First-principles data

We ran r²SCAN+rVV10 on a (001)-oriented surface of Ba<sub>4</sub>WN<sub>4</sub>Cl<sub>2</sub> in P2<sub>1</sub>/m, #11 (Ba-terminated, with Cl beneath) and found that its surface formation energy is 0.30 J/m^2.
When a (110)-oriented surface of SrMg<sub>2</sub>MnN<sub>4</sub> in Pmn2<sub>1</sub>, #31 (Sr-terminated, with N beneath) is calculated with r²SCAN, the surface formation energy is 1.12 J/m^2.
We ran r²SCAN on a (001)-oriented surface of HfNb<sub>2</sub>C<sub>2</sub> in Immm, #71 (terminated by half a layer of Hf, with C beneath) and found that its surface formation energy is 2.91 J/m^2.
When the (100) surface of CaSnO2S in P4mm (ending in half a plane of SnOS over CaO) is calculated with r²SCAN, the surface formation energy is 1.05 J/m^2.
When a (001)-oriented surface of monazite-type lanthanum arsenate (O-terminated, with 2 O beneath) is calculated with r²SCAN, the surface formation energy is 0.67 J/m^2.
We ran r²SCAN+rVV10 on the (100) surface of Mg(NH3)(H5BN)2 in P21/c (ending in half a plane of H over N) and found that its surface formation energy is 0.18 J/m^2.
When a (110)-oriented surface of CaPb<sub>3</sub> in Pm-3m, #221 (terminated by half a layer of Pb, with CaPb beneath) is calculated with r²SCAN, the surface formation energy is 0.53 J/m^2.
We ran r²SCAN on a (120)-oriented surface of wadsleyite (magnesium orthosilicate) (terminated by 2 O (out of Mg<sub>4</sub>O<sub>8</sub>), with Si, Mg<sub>4</sub>O<sub>6</sub> (out of Mg<sub>4</sub>O<sub>8</sub>) and Si beneath) and found that its surface formation energy is 1.67 J/m^2.
When a (010)-oriented surface of monoclinic Ba<sub>2</sub>CoSi<sub>2</sub>O<sub>7</sub> (terminated by 2 Ba, with 2 O beneath) is calculated with r²SCAN+U, the surface formation energy is 0.84 J/m^2.
When the (100) surface of Mg3Hg2Se5 in I-4m2 (ending in Mg3Hg2Se5 over Mg3Hg2Se5) is calculated with r²SCAN+rVV10, the surface formation energy is 0.49 J/m^2.
We ran r²SCAN on a (100)-oriented surface of ordered ZnSe<sub>0.2</sub>S<sub>0.8</sub> in I-4m2, #119 (Zn<sub>5</sub>SeS<sub>4</sub>-terminated, with Zn<sub>5</sub>SeS<sub>4</sub> beneath) and found that its surface formation energy is 0.51 J/m^2.
When a (100)-oriented surface of SrFe(AsO<sub>4</sub>)<sub>2</sub> in C2/m, #12 (O-terminated, with O and As beneath) is calculated with r²SCAN+U, the surface formation energy is 0.57 J/m^2.
We ran r²SCAN on a (001)-oriented surface of Zn<sub>3</sub>Mn<sub>3</sub>O<sub>8</sub> in C2/m, #12 (terminated by half a layer of Mn, with Zn beneath) and found that its surface formation energy is 1.29 J/m^2.
We ran r²SCAN on the (0001) surface of In6SbO12 in R-3 (ending in 3 O over 3 O and 3 In) and found that its surface formation energy is 0.77 J/m^2.
We ran r²SCAN on a (111)-oriented surface of thorium dioxide (ThO<sub>2</sub>) in Fm-3m, #225 (O-terminated, with Th beneath) and found that its surface formation energy is 0.97 J/m^2.
We ran r²SCAN on a (001)-oriented surface of Ca<sub>4</sub>In<sub>2</sub>N in I4<sub>1</sub>/amd, #141 (In-terminated, with Ca beneath) and found that its surface formation energy is 0.91 J/m^2.
We ran r²SCAN on a (111)-oriented surface of beta-niobium monohydride (H-terminated, with 2 Nb beneath) and found that its surface formation energy is 2.02 J/m^2.
We ran r²SCAN on a (0001)-oriented surface of dolomite calcium magnesium carbonate (terminated by half a layer of Ca, with CO<sub>3</sub> beneath) and found that its surface formation energy is 0.90 J/m^2.
When a (100)-oriented surface of LaMg<sub>5</sub>Ir<sub>2</sub> in Immm, #71 (LaMg<sub>5</sub>Ir<sub>2</sub>-terminated, with LaMg<sub>5</sub>Ir<sub>2</sub> beneath) is calculated with r²SCAN, the surface formation energy is 1.12 J/m^2.
We ran r²SCAN on the (110) surface of CaGa4 in C2/m (ending in half a plane of Ca over Ga) and found that its surface formation energy is 0.73 J/m^2.
When a (100)-oriented surface of tetragonal calcium titanate (O-terminated, with CaTiO beneath) is calculated with r²SCAN, the surface formation energy is 1.12 J/m^2.
We ran r²SCAN on a (100)-oriented surface of C15 ZrZn<sub>2</sub> (terminated by half a layer of Zr, with 2 Zn beneath) and found that its surface formation energy is 1.80 J/m^2.
When the (010) surface of C5H10N7NaO2 in P-1 (ending in H (out of CH) over CN, H, half a plane of N, C, CH, H, N, H, C, C (out of CH) and H) is calculated with r²SCAN+rVV10, the surface formation energy is 0.29 J/m^2.
We ran r²SCAN+rVV10 on a (11-1)-oriented surface of C<sub>12</sub>H<sub>8</sub>Hg<sub>2</sub>I<sub>4</sub>N<sub>6</sub> in P-1, #2 (terminated by H (out of CH<sub>3</sub>), with CH<sub>2</sub> (out of CH<sub>3</sub>) and 2 C beneath) and found that its surface formation energy is 0.15 J/m^2.